DFT results

[HSE06 on r2SCAN geometries] amorphous InGaZnO4, O atom (bonded to 4 In; 3.21 Å from the defect) at an O vacancy holding one H (charge +1; as H on metal; the missing O was bonded to 1 In and 2 Zn; nearest metals Zn at 2.0 Å, In at 2.1 Å, Zn at 2.3 Å, Ga at 2.8 Å and Ga at 3.0 Å) (remark: such values missed their lab check; a learned potential made the glass): quadrupole coupling C_Q of ¹⁷O = 4.06 MHz
[ωB97X-D3(BJ)] gaseous SiCl2(NMe3)⁺, doublet, cation of: dichloro(trimethylamine)silicon: Si-Cl distance (center to ligand) = 2.010 Å, Si-N distance = 1.894 Å, Cl-Si-Cl angle = 113 degrees, Cl-Si-N angle = 106 degrees
[r2SCAN+rVV10] a 3-atom Sb cluster on Si(111), with one CH3 on each top Si atom, lowest heaped or upright form: shortest Sb-Sb distance within the cluster = 2.70 Å, shortest distance to a surface H atom = 3.37 Å, net Bader charge on the cluster = 0.03 e, net Hirshfeld spin moment on the cluster = 0.9 μB, adhesion energy against the free cluster frozen in this shape (positive if bound) = 0.30 eV
[one-shot HSE06 on r2SCAN+rVV10 orbitals and geometries] vacuum-separated HfO₂ (010) slab containing 2 cation planes and constructed from the non-centrosymmetric orthorhombic structure (space group Pca2_1), polar axis along c, 2 H₂O adsorbed on each surface per 26 Å² cell (remark: this method missed its lab check; sensitive to the arrangement of H; the k-mesh can miss a band edge): ionisation energy (from the bulk band edge, mean of both faces) = 7.79 eV
[HSE06//r2SCAN+rVV10] O-decorated MoS₂ single layer, 8.6 O adatoms per nm², reaction H2O(g) → O(surface) + H2(g), simulation cell with a 1.40 nm² cross-section parallel to the surface (remark: not checked against measurements; a rebuilt layer, which a real surface needn't reach): mean reaction energy (from zero up to this coverage) = 1.65 eV
[transition-state theory on HSE06-D3(BJ)//r2SCAN+rVV10] 4H-SiC(0001̄) with single-bilayer steps and hydrogen passivation everywhere but the reaction site, reaction SiH3CH3(g) → SiH2CH3* + H* (dissociative adsorption) at two neighbouring atoms of a step's edge (bare Si and bare Si), cell cross-section 2.62 nm² parallel to the surface (remark: r2SCAN+rVV10 missed its lab check on barriers; a barrierless path may exist; a spin crossing wasn't calculated; a structure isn't fully relaxed; its electronic state is in doubt): log10 of the rate of crossing the barrier in s⁻¹ (from the gas at 1 Torr, per free site, 1100 °C) = 3.6, log10 of the rate of crossing the barrier in s⁻¹ (from the gas at 1 Torr, per free site, 1350 °C) = 3.6, log10 of the rate of crossing the barrier in s⁻¹ (from the gas at 1 Torr, per free site, 1600 °C) = 3.5
[rev-vdW-DF2//r2SCAN+rVV10] amorphous SiO2 with 4.1 OH per nm², bis(ethylcyclopentadienyl)ruthenium adsorbed on a full inhibitor layer of acetic acid (bound by AcOH + OH* → C2H3O2* + H2O; 3.4 per nm²), 1.45 nm² cell (remark: not checked against measurements; one patch of a glass that a learned potential made; the slab has a lower form): molecular adsorption energy (negative if bound) = -0.74 eV
[HSE06-D3//r2SCAN+rVV10] dicobalt hexacarbonyl tert-butylacetylene adsorbed on hydroxylated α-Al2O3(0001), with 15.3 bridging OH per nm², associative (non-dissociative) adsorption at 0.73 nm⁻² (remark: not checked against measurements): adsorption energy (negative if bound) = -1.17 eV
[r2SCAN+rVV10] bare TiC(100) surface, etch step XeF2(g) → 2 F (each on 1 Ti) + Xe (on 1 Ti) (XeF2 breaking its Xe-F bond), simulation cell with a 1.21 nm² cross-section parallel to the surface (remark: not checked against measurements; no saddle was found): activation barrier (from the start of the path) = 0.00 eV
[r2SCAN+rVV10] SiCl₄ on wurtzite ZnO(0001) hydroxylated with 5.6 bridging OH per square nanometre, associative (non-dissociative) adsorption at 0.92 nm⁻² (remark: the slab has an unscreened polarization field; at best metastable, as a reacted form is lower in r2SCAN+rVV10; a bond of the surface opens): shortest bond from adsorbate Si to surface O = 1.69 Å, shortest hydrogen bond (O-H···Cl, from the surface's H to the acceptor) = 2.33 Å, largest change in Si-Cl bond length on adsorption = 0.214 Å
[DFT (r2SCAN)] hcp Ru (P63/mmc), Ge on Ru's site (remark: the same calculation in PBEsol missed its lab check): lowest principal value of the elastic dipole (positive if it expands the crystal) = 0.9 eV, middle principal value of the elastic dipole (positive if it expands the crystal) = 0.9 eV, highest principal value of the elastic dipole (positive if it expands the crystal) = 3.9 eV
[r2SCAN+rVV10//rev-vdW-DF2] elementary step SiF₂I₂* + * → SiFI₂* + F* on NbSi₂(101̄2) with Si termination (remark: the same calculation in rev-vdW-DF2 missed its lab check; a lower path, on which other bonds change too, may exist; DFT didn't follow the whole path): activation barrier from the adsorbed reactant = 0.70 eV, energy of the transition state relative to the gas-phase reactant = 0.16 eV
[RPBE//rev-vdW-DF2] an adlayer of iPr-dad on Ni/Si-terminated NiSi(111), 1.54 nm² cell, iPr-dad: 1,4-diisopropyl-1,4-diazabutadiene (remark: not checked against measurements; the surface itself rearranges; a forced packing, past saturation): mean adsorption energy per adsorbate (negative if bound) (3.2 per nm²) = 2.78 eV
[DFT (PBEsol)] Co (P6₃/mmc), cleavage along a (0001) plane doped with S at Co sites, sulfur sheet concentration 4.78/nm², equivalent to 1 in every 4 primitive planar cells, neutral supercell, split at an interlayer distance of 1.98 Å: traction (at a rigid opening of 2.2 Å) = 4.36 GPa
[LAK on r2SCAN geometries] SiGe (F-43m) with Al on 0.926% of the Ge sites (2.2×10²⁰ cm⁻³), ordered alloy, periodic array of neutral dopants, at the undoped r2SCAN lattice, no spin-orbit coupling (remark: not checked against measurements): dopant scattering potential for holes (rms matrix element times cell volume, between states 0.38 Å⁻¹ apart and 0.14 eV from the band edge) = 92 eV Å³
[HISS] near-interfacial V_O defect containing 2 added H atoms, a-Al₂O₃ on a-InGaZnO₄, 2.4 Å from interface 1 on the amorphous InGaZnO₄ side (remark: one site in one model; the glass itself may hold the carrier; the passivant doesn't stay bonded at the defect; a nearby site is lower; a lower state of another sort isn't counted; includes a wider rearrangement of the stack; the same calculation in HSE06 missed its lab check): transition level above valence band of amorphous InGaZnO4 (+4/+2) = 2.90 eV
[DD-PBE0] F_O defect in a-In-Ga-Zn-O with a cation ratio of In:Ga:Zn = 1:2:1, at an O site originally bonded to Ga at 1.83 Å, Zn at 1.91 Å, Ga at 1.97 Å, Fermi level at the conduction band minimum, against ½F2 and ½O2 (remark: a learned potential made the glass; not checked against measurements; one site in one model; may include the glass's own relaxation): formation energy (charge +1) = -0.05 eV
[ωB97M-V/SMD//B3LYP-D4] third transition state in the aqueous cleavage of the Si-N bond of Si(NH2)3-NHSiH3 (a cluster model of silicon nitride) by H3PO4 with H3O⁺, 3 further explicit waters, etchant at 1 mol/L, its parts already together, associative path; at this point: Si-O forms: Si-N Wiberg bond order (bond to the leaving group) = 0.83, intrinsic atomic orbital charge on the central Si = 1.76 e, intrinsic atomic orbital charge on the leaving N = -1.18 e, Si-O Wiberg bond order (forming bond) = 0.06
[DFT (r2SCAN)] Ru_Ta in a-Cu₅₀Ta₅₀, averaged over sites (remark: this method missed its lab check; a learned potential made the glass; only 2 sites gave a value; sites were chosen for an easy hop of the host's atom): activation energy of the vacancy hop relative to Ta's own (barrier difference less binding) = 1.00 eV
[HSE06 on r2SCAN geometries] Ge (Fd3̄m), Zn substituting for Ge at the 30° Shockley partial, Burgers vector 1/6⟨112⟩, line along ⟨110⟩, glide plane (111), core structure: glide set, with its core atoms paired along the line, one defect per 16.1 Å of line (remark: not checked against measurements; an electronic state is unsure): most stable charge state (at the core, Fermi level at mid-gap) = -2 e, most stable charge state (in the bulk, Fermi level at mid-gap) = -2 e, transition level above the bulk valence band (0/-1, at the core) = 0.22 eV, transition level above the bulk valence band (-1/-2, at the core) = 0.28 eV
[DFT (r2SCAN)] V_Ge near the SiO₂/Si₀.₇₅Ge₀.₂₅(001) interface with Si₀.₇₅Ge₀.₂₅ coherently strained to Si, 2.1 Å deep in Si₀.₇₅Ge₀.₂₅ from interface 1, site coordinated by 1 Ge and 3 Si (remark: one site in one model; the defect moves or rebonds away from this site; includes a wider rearrangement of the stack; a lower state of another sort isn't counted; the same calculation in HSE06 missed its lab check): effective correlation energy U (charge 0) = 0.83 eV, effective correlation energy U (charge -1) = 0.10 eV
[HSE06 ΔSCF on r2SCAN+rVV10 geometries] a-Si₃N₄ surface at coverages of 4.3 nm⁻² for NH₂ and 4.3 nm⁻² for NH, F atom (in C4F5; bonded to C; F-C 1.37 Å; one of 3 alike) of reacted hexafluorobutadiene (split into C4F5 (on N) and F (on Si)), 0.86 nm⁻² coverage (remark: not checked against measurements; one small patch, and a learned potential made the glass; the surface is metastable, as it has a lower form; other products may be lower; less sure, as electrons probably drifted into a level that the hole pulls down): core-level F 1s binding-energy shift (relative to F bonded to C in gaseous C4F6, 1.35 Å from its heavy neighbour) = -2.74 eV
[r2SCAN+rVV10] vacancy-compensated, anion-doped Pca2₁ Hf₀.₅Zr₀.₅O₂ with N on 6.25% of anion sites and 3.12% of O sites empty, fully relaxed Hf₁₆Zr₁₆O₅₈N₄ supercell, one special quasi-random structure: mean Bader charge of Hf = 2.70 e, mean Bader charge of Zr = 2.66 e, mean Bader charge of N = -1.77 e, mean Bader charge of O = -1.36 e
[RPBE//rev-vdW-DF2] reaction MoF6(g) + SiH2I2(g) → Mo(s) + SiF4(g) + 2 HF(g) + 2 I(g) (remark: this method missed its lab check, putting depositions too far uphill): electronic reaction energy = -0.20 eV, reaction free energy with each gas at 1 bar (200 °C) = -1.72 eV, reaction free energy with each gas at 1 bar (300 °C) = -2.06 eV, reaction free energy with each gas at 1 bar (400 °C) = -2.40 eV